- Rb2AuAs [P3121]: HSE06 calculated min. direct gap 1.40 eV
- ThRhAl2 [Cmcm]: r²SCAN total magnetic moment per atom 0.00 μB/atom
- Ba3In2Pb2 [Immm]: r²SCAN total magnetic moment per atom 0.00 μB/atom
- CrCl2 [Cc]: r²SCAN total magnetic moment per atom 0.00 μB/atom